First-principles data

Ba2CaPbO in P4/mmm | PBE | formation enthalpy: -1.36 eV per atom
rhombohedral Ga2NP(11-20) surface in R3m, 5.3 Å thick film | PBEsol | calculated band gap: 0.68 eV
rhombohedral ordered Hf0.75Ti0.25C(11-20) surface in R-3m, 4.8 Å thick film | LDA | work function Φ: 3.99 eV
orthorhombic ordered GaSb0.5As0.5 in Pmm2, point defect Ge_Sb, -0.8% biaxial strain in the (100) plane (cubic {110}), 25% Ge substitution | PBEsol | lattice constant a: 4.144 angstrom | lattice constant b: 4.132 angstrom | lattice parameter c: 5.854 angstrom | average distance from the impurity site to the 4 nearest atoms: 2.451 angstrom | atomic volume change ΔΩ/Ω_0: -1.625 %